CaI2 [P-3m1] by DD-r2SCANH with spin-orbit coupling => calculated band gap E_g 5.42 eV; vs measured: band gap = 6.0 eV
cesium gold antimonide (Cs3Au3Sb2) [R-3m] by r2SCAN+rVV10 => calculated band gap E_g 1.41 eV
Mg2 N3 Sb1 [C2/m] by HSE06 => calculated band gap E_g 3.46 eV
RbC2H [P4/nmm] by HSE06 => calculated band gap E_g 5.96 eV
F6 K1 Na1 Si1 [F-43m] by HSE06 => calculated band gap E_g 9.72 eV
Ac2 Cu1 Rb1 S3 Se1 [Cmcm] by r2SCAN => calculated band gap E_g 1.62 eV
Br1 Cl4 Cs1 [P-1] by HSE06 => calculated band gap E_g 3.64 eV
rhodium molybdenum oxide (Rh2MoO6) [P42/mnm] by r2SCAN => calculated band gap E_g 0.00 eV
thallium strontium oxide (Tl2SrO2) [P-3m1] by an optimally tuned hybrid with spin-orbit coupling => calculated band gap E_g 2.56 eV
Na5Li2Hg intermetallic [P4/mmm] by r2SCAN => calculated band gap E_g 0.00 eV
potassium sodium rhodium hydride (KNaRhH5) [Ama2] by r2SCAN => calculated band gap E_g 2.67 eV
Hg3 I2 Te2 [C2] by DD-r2SCANH with spin-orbit coupling => calculated band gap E_g 2.24 eV; vs measured: Hg3 I2 Te2 (C2/c): band gap = 1.93 eV